1. diamond cubic Si (Fd-3m), Al on Si's site next to interstitial Co, charge 0, spin 1, about C3v symmetry, nucleus: Al with 4 Si at 2.38 to 2.47 Å and 1 Co at 2.42 Å, part of the defect, 2.42 Å from the atom with the most spin: r2SCAN on HSE06 geometries quadrupole coupling eQVzz/h of ²⁷Al -11.3 MHz, net spin on the atom (in its Voronoi cell) 0.073 electrons
2. bare TiN(100), (1-ethyl-1,4-cyclohexadiene)(ethylbenzene)ruthenium adsorbed on a full inhibitor layer of aniline (bound by aniline → C6H6N* + ½ H2; 4.5 per nm²), less one molecule per cell,, 1.78 nm² cell: transition-state theory on optB88-vdW//r2SCAN+rVV10 (remark: not checked against measurements; its electronic state is in doubt; with estimated vibrations) Arrhenius activation energy of molecular desorption (250 °C) 1.00 eV, log10 of the rate constant of molecular desorption in s⁻¹ (150 °C) 7.2, log10 of the rate constant of molecular desorption in s⁻¹ (250 °C) 9.5, log10 of the rate constant of molecular desorption in s⁻¹ (350 °C) 11.0
3. SiFN(CH3)2(ads) → N(CH3)2(ads) + SiF(ads) on IrSi(011) with Si termination, axes b < a < c: harmonic transition-state theory on optB88-vdW//rev-vdW-DF2 (remark: the same calculation in rev-vdW-DF2 missed its lab check on barriers) log10 of the forward rate constant in s⁻¹ (200 °C) 5.1, log10 of the forward rate constant in s⁻¹ (300 °C) 6.6, log10 of the forward rate constant in s⁻¹ (400 °C) 7.7, log10 of the backward rate constant in s⁻¹ (300 °C, per site at unit coverages) 10.9
4. bare Mo(110), C atom (in C10H14CuO4; bonded to H and 2 C, and to Mo of the surface) of the adsorbed product of the step Cu(acac)2 → Cu(acac)* + acac*, coverage 0.89 per nm²: RPBE ΔSCF on r2SCAN+rVV10 geometries (remark: not checked against measurements; the product may have lower forms) core-level C 1s binding-energy shift (relative to C bonded to 4 H in gaseous CH4, after adding the adsorbate-free surface's work function) -2.22 eV
5. co-substituted orthorhombic HfO2 (space group Pbcn, No. 60) with 12.5% Sc occupancy of the cation sites and 6.25% F occupancy of the anion sites, zero stress, one Hf28Sc4O60F4 special quasirandom structure (SQS): HSE06 on r2SCAN+rVV10 geometries (remark: not checked against measurements) highest filled level relative to the polar Pca21 phase's (aligned at the anions) -0.36 eV, lowest empty level relative to the polar Pca21 phase's (aligned at the anions) 0.04 eV
6. bare W(110), bis(ethylcyclopentadienyl)ruthenium adsorbed on a full inhibitor layer of bis(dimethylamino)dimethylsilane (bound by SiMe2(NMe2)2 → SiC4H12N* + C2H6N*; 1.3 per nm²), 1.48 nm² cell: transition-state theory on optB88-vdW//r2SCAN+rVV10 (remark: not checked against measurements; with estimated vibrations) Arrhenius activation energy of molecular desorption (250 °C) 0.79 eV, log10 of the rate constant of molecular desorption in s⁻¹ (150 °C) 8.8, log10 of the rate constant of molecular desorption in s⁻¹ (250 °C) 10.6, log10 of the rate constant of molecular desorption in s⁻¹ (350 °C) 11.8
7. gaseous SnOF2, name: difluorooxotin: ωB97X-D3(BJ) zero-point energy 0.166 eV
8. wurtzite ZnO with Ca on 8.33% of the cation sites, (0001) film at 0% biaxial strain, one quasi-random Zn44Ca4O48 cell: DFT-LDA (remark: not checked against measurements) lattice constant a 3.231 Å, lattice constant c 5.165 Å